First-principles data

Compound  Symmetry  System  Method  Remark  Specific surface energy [J/m2]
Hf2PtGa2  C2/m  (100) surface, 9.0 Å film  WC  doubtful: it includes the strain energy of another functional's geometry  2.0
Cd5SSeTe3  Cm  (010) surface, 4.4 Å film  HISS  doubtful: it includes the strain energy of another functional's geometry  0.2
BaSe4TiZn  P4/nbm, no. 125  (101) slab, film thickness 9.6 Å  MACE-MPA-0 (machine-learned potential)  -  0.4
Sc4Zr5  I4/mmm  (110) surface, 13.5 Å film  r2SCAN+D3(BJ)+SOC  doubtful: it includes the strain energy of another functional's geometry  1.4
AgCoCu  C2/m, no. 12  (110) slab, film thickness 10.1 Å  HSE06  doubtful: it includes the strain energy of another functional's geometry  1.1
TiPt2Cu  P4/mmm  (110) surface, 4.6 Å film  r2SCAN  -  1.5
epsilon-NTi2  -  (110) slab, film thickness 6.9 Å  HSE06  doubtful: it includes the strain energy of another functional's geometry  2.6
Ni3Se4Te2  C2/m, no. 12  (110) slab, film thickness 10.8 Å  r2SCAN+rVV10  doubtful: it includes the strain energy of another functional's geometry  1.0